Computed values

cluster of 3 Cu atoms on Si(111) with each top Si atom bonded to one CH3, lowest flat-lying form
functional: r2SCAN+rVV10
remark: may include a change of the surface itself; an atom lies within the surface; the lowest form lies wholly beneath the top layer; the flat form may be barely stable, or a saddle; the flat form isn't level
shortest Cu-Cu bond length in the cluster: 2.67 Å
closest contact with a surface Si atom: 2.34 Å
net Bader charge of the cluster: -0.12 e
net Hirshfeld spin moment of the cluster: 0.0 μB
adhesion energy from a single-point free-cluster reference at the supported geometry (positive if bound): 4.26 eV

Cu_2/m-WO3(001) (clean surface), lowest heaped or upright form
functional: r2SCAN+rVV10
shortest Cu-Cu bond length in the cluster: 2.19 Å
closest contact with a surface O atom: 1.81 Å
net Bader charge of the cluster: 0.48 e
net Hirshfeld spin moment of the cluster: 0.6 μB
adhesion energy from a single-point free-cluster reference at the supported geometry (positive if bound): 1.76 eV